## diffusion of the interstitial O along the coincidence interface of RuAl(110) with Ti-terminated TiN(111), matched at 13:21 surface cells, rotated by 11.3°, TiN strained by 1.7% and -1.2%
DFT (PBEsol) results
remark: the same calculation in r2SCAN missed its lab check; an idealized interface
E_segr vs the same defect in bulk RuAl (<0 = bound): -2.33 eV

## diffusion of the pair of substitutional S and a vacancy on Al sites along the Σ5 (310)[001] symmetric tilt grain boundary in CsCl-type RuAl
RPBE results
remark: not checked against measurements; the defect's lowest form includes an antisite, and might come apart; not relaxed in its magnetic state
E_segr vs the same defect in bulk RuAl (<0 = bound): -2.27 eV